Calculated properties

Crystal & Symmetry & Case & Method & Remark & Result \\
\hline
MoOCl2 adsorbed on Mo(110) precovered with 6.2 O per nm² & - & 1.12 nm² cell & rev-vdW-DF2 & the layer rearranges into a higher form than its reference, and a lower one may exist; an adsorbed state may be short-lived & net Bader charge on the adsorbate -1.35 e; work function change on adsorption -0.07 eV; highest harmonic wavenumber of the adsorbate 575 cm-1 \\
added hydrogen atom in amorphous Ta4N5 & - & averaged over cells & r2SCAN on a learned potential's geometries & a learned potential made the glass; too high, as those sites weren't relaxed in DFT & median energy of its other sites above the most stable 1.52 eV \\
two-atom system of uncharged F and La in free space & - & lowest electronic state found, relative to the separated-atom limit & scalar-relativistic LDA & not checked against measurements; the basis may hold a barely bound electron too tightly & interaction energy (0.35 Å apart) 2529.1 eV \\
the reaction cyclo[C(C)CHCHC(CC)CHCH]* → cyclo[C(C)CCHC(CC)CHCH]* + H* on Ru(0001) & - & - & rev-vdW-DF2 & - & C-H distance in the transition state (breaking bond) 1.66 Å; magnitude of the transition state's imaginary frequency (rigid slab) 861 cm-1; net Bader charge on the adsorbate in the transition state -1.57 e; zero-point correction to the forward barrier -0.20 eV \\
hydroxylated monoclinic ZrO2(-111) with 4.5 bridging OH nm⁻² & - & tetrakis(dimethylamido)zirconium adsorbed, A = 1.33 nm² per cell & rev-vdW-DF2//r2SCAN+rVV10 & not checked against measurements; includes a rearrangement of the surface & molecular adsorption energy (negative if bound) -2.44 eV \\
reaction Ti(CH3CH(CH3)O)(NH3)* → Ti(CH3CH(CH3)O)* + NH3* on N/Ti-terminated TiN(100) & - & - & r2SCAN+rVV10//rev-vdW-DF2 & this method puts whole depositions too far uphill & reaction energy (each species adsorbed separately) 0.22 eV \\
bare copper(111) & - & reaction Hf(NMe2)4 → C8H23HfN4* + H* (by C-H scission; Hf(NMe2)4 = tetrakis(dimethylamido)hafnium) at a full inhibitor layer of 1,2,4-triazole (bound by triazole → C2H2N3* + ½ H2; 5.4 per nm²), less one molecule per cell,, supercell area 1.48 nm², p_gas = 10 Pa & transition-state theory on optB88-vdW//r2SCAN+rVV10 & not checked against measurements; the inhibitors move aside, over an unknown barrier; with estimated vibrations & Arrhenius activation energy of the reaction from the adsorbed state (250 °C) 0.56 eV; log10 of the rate constant of the reaction from the adsorbed state in s⁻¹ (250 °C) 7.7; log10 of the reverse rate constant in s⁻¹ (250 °C) 3.7; log10 of the reaction probability per collision (250 °C) -0.2 \\
hydroxylated α-cristobalite SiO2(101) (single silanols, 4.9 OH/nm²) & - & C atom (bonded to 3 H and O; one of 3 alike) of intact adsorbed Al(OMe)3, at a coverage of 0.61/nm² & r2SCAN+rVV10 & - & bond length C-H 1.09 Å; bond length C-O 1.42 Å; height above the adsorbate-free surface's top heavy atom 2.4 Å \\
amorphous Al2O3 surface with an OH density of 7.2 nm⁻² & - & reaction O-H* + PCl3 → O-PCl2* + HCl, supercell area 1.11 nm², p_gas = 10 Pa & transition-state theory on r2SCAN+rVV10 & this method missed its lab check on sticking probabilities; a lower path may exist; one patch of a glass that a learned potential made; other bonds change too; the slab has a lower form & log10 of the reverse rate constant in s⁻¹ (250 °C) -6.0; log10 of the reaction probability per collision (250 °C) -6.5 \\
gas-phase dissociative ionization e⁻ + Mo(NtBu)F2 → MoF2⁺ + NtBu + 2 e⁻ & - & - & ωB97M-V//ωB97X-D3(BJ) & not checked against measurements & thermochemical threshold energy at 0 K 13.45 eV \\
WO3 (tungsten oxide) & P2_1/c, #14 & Si interstitial defect, at the chemical-potential limit giving the lowest formation energy, Δμ(Si) = -4.45 eV (elemental reference) & r2SCAN with HSE06 band edges & a lower state may be missing; not checked against measurements & formation energy with Fermi level at valence band top (charge +4) -8.37 eV; formation energy with Fermi level in mid gap -2.16 eV \\
the reaction SiH3SiH2* → SiH3* + SiH2* on Ru/Si-terminated CsCl-type RuSi(110) & - & - & harmonic transition-state theory on optB88-vdW//rev-vdW-DF2 & the same calculation in rev-vdW-DF2 missed its lab check on barriers; a bond is so stretched that an adsorbate may be little more than its pieces & log10 of the forward rate constant in s⁻¹ (200 °C) 4.8; log10 of the forward rate constant in s⁻¹ (300 °C) 6.3; log10 of the forward rate constant in s⁻¹ (400 °C) 7.4 \\
a-InGaZnO4 & - & Ga atom (neighbours O at 1.78, 1.81 and 1.90 Å; nearest metal Zn at 2.77 Å; 1.73 Å from the defect) with the most spin in its sphere at an O vacancy (charge +1; the missing O was bonded to 2 Ga and 1 Zn; nearest metals Ga at 1.7 Å, Ga at 1.8 Å, Zn at 2.0 Å, In at 3.7 Å and Zn at 3.8 Å) & HSE06 on r2SCAN geometries & a learned potential made the glass; this form is never the stable one in HSE06 & net s spin on the atom (in its PAW sphere) 0.059 electrons; net p spin on the atom (in its PAW sphere) 0.082 electrons; net d spin on the atom (in its PAW sphere) 0.010 electrons \\
dissociative electron capture by gaseous LaCl3(PH3) to give LaCl2(PH3)⁻ and atomic chlorine & - & - & CCSD(T)//ωB97X-D3(BJ) & not checked against measurements; a ground state's spin is unsure & thermochemical threshold energy at 0 K 4.39 eV \\
gas-phase dissociative electron attachment e⁻ + CH2=C=O → CH2C + O⁻ & - & parent molecule: ketene & ωB97M-V//ωB97X-D3(BJ) & not checked against measurements & thermochemical threshold energy at 0 K 5.80 eV \\
gas-phase ion-pair formation e⁻ + Mg(OH)(OiPr) → Mg(OH)⁻ + OiPr⁺ (rearranged) + e⁻ & - & - & CCSD(T)//ωB97X-D3(BJ) & not checked against measurements & thermochemical threshold energy at 0 K 8.75 eV \\
gas-phase reaction ZnH(SMe) → Zn + MeSH & - & - & transition-state theory on r2SCAN-D4//PBE0-D3(BJ) & not checked against measurements & log10 of the high-pressure rate constant in s⁻¹ (200 °C) -12.8; log10 of the high-pressure rate constant in s⁻¹ (300 °C) -8.2; log10 of the high-pressure rate constant in s⁻¹ (400 °C) -5.0 \\
NiCl2 (10-14) surface & - & reaction Ni* + Cl* + Htfac(g) → Ni(tfac)* + HCl(g) (tfac = trifluoroacetylacetonate) at a top Ni atom (originally bonded to 5 Cl), surface area of 1.44 nm² per cell & RPBE//r2SCAN+rVV10 & not checked against measurements & reaction energy of the ligand's uptake 0.89 eV \\
Ru substituting for W at the (112)[1-10] symmetric tilt grain boundary in C11b WSi2 & - & one solute atom per 0.82 nm² & r2SCAN & not checked against measurements & Rice-Wang change in the work of separation per solute atom (negative if embrittling) (solute at its most stable site on either fracture surface) -1.06 eV; change in the work of separation per area (solute at its most stable site on either fracture surface) -0.21 J/m²; free-surface segregation energy from a substitutional site in bulk WSi2 (negative if bound) (solute at its most stable site on either fracture surface) -1.53 eV \\
CH3CH2CH2(ads) on IrSi(011) (b < a < c setting) with outermost Si layer & - & - & rev-vdW-DF2 & - & net Bader charge on the adsorbate -0.61 e; work function change on adsorption (one adsorbate per 1.57 nm²) -0.17 eV; highest harmonic wavenumber of the adsorbate 3005 cm-1 \\
gas-phase reaction CuBr → Cu + Br & - & - & PBE0-D3(BJ) & - & Cu-Br distance to the leaving ligand in the reactant 2.176 Å; total Wiberg-Mayer bond order to the leaving ligand 0.76; relaxed force constant of the bond that breaks 200 N/m; Bader charge on the leaving ligand in the reactant -0.49 e; electronic dissociation energy to unrelaxed fragments 327 kJ/mol \\
two-atom system of uncharged N and Pt in free space & - & sign convention: + for a positive Pt end, state: lowest found & scalar-relativistic r2SCAN & - & dipole moment (0.5 Å apart) -1.65 D; dipole moment (0.6 Å apart) -1.63 D; dipole moment (0.7 Å apart) -3.86 D; dipole moment (0.8 Å apart) -3.21 D; dipole moment (0.9 Å apart) -2.66 D; dipole moment (1 Å apart) -2.03 D \\
the second transition state in the aqueous oxidation of the Ge-Ge bond of GeH(GeH3)(OH)-GeH3 (a cluster model of germanium) by peracetic acid & - & 3 further explicit waters, etchant at 1 mol/L, multistep oxidation; at this point: 2 H transfers & ωB97M-V/SMD//B3LYP-D4 & - & Ge-Ge Wiberg bond order (bond to the leaving group) 0.96; intrinsic atomic orbital charge on the central Ge 0.56 e; intrinsic atomic orbital charge on the leaving Ge 0.26 e \\
EI fragmentation W(C2H4)(CO)4 + e⁻ → [C2H4]⁺ + W(CO)4 + 2e⁻ (gas phase) & - & - & ωB97M-V//ωB97X-D3(BJ) & not checked against measurements & thermochemical threshold energy at 0 K 12.01 eV \\